Calculated properties

hybrid DFT (HSE06) predicts that monoclinic Mo<sub>3</sub>S<sub>7</sub>Cl<sub>4</sub> (P2<sub>1</sub>/c) has a computed bandgap energy of 2.73 eV.

hybrid DFT (HSE06) gives tetragonal CaFePN (P4/nmm) a computed bandgap energy of 0.00 eV.

hybrid DFT (HSE06) gives Rb3CeTb3Se8 (R-3m) (remark: 4f levels left out) a computed bandgap energy of 1.96 eV.

hybrid DFT (HSE06) predicts that tetragonal Rb<sub>3</sub>Ca<sub>2</sub>Br<sub>6</sub>F (I4/mmm) has a computed bandgap energy of 5.41 eV.

hybrid DFT (HSE06) predicts that tetragonal Cs<sub>5</sub>AlH<sub>8</sub> (I-4) has a computed bandgap energy of 3.49 eV.

hybrid DFT (HSE06) predicts that trigonal K<sub>3</sub>ScPu<sub>2</sub>O<sub>9</sub> (P-3m1) has a computed bandgap energy of 2.35 eV.

hybrid DFT (HSE06) predicts that triclinic CoI<sub>2</sub>·2H<sub>2</sub>O (P-1) has a computed bandgap energy of 3.10 eV.

hybrid DFT (HSE06) gives tetragonal RbCdBrCl<sub>2</sub> (P4/mmm) a computed bandgap energy of 2.68 eV.

DFT (r2SCAN) predicts that Hf2OsH2 (I4/mmm) has a computed bandgap energy of 0.00 eV.

hybrid DFT (HSE06) gives RbCuRuF6 (C2/c) a computed bandgap energy of 2.39 eV.

DFT (r2SCAN) predicts that La3CoGe (P21/m) has a computed bandgap energy of 0.00 eV.

DFT (r2SCAN) gives tetragonal GdPS<sub>4</sub> (I4<sub>1</sub>/acd) a computed bandgap energy of 2.48 eV.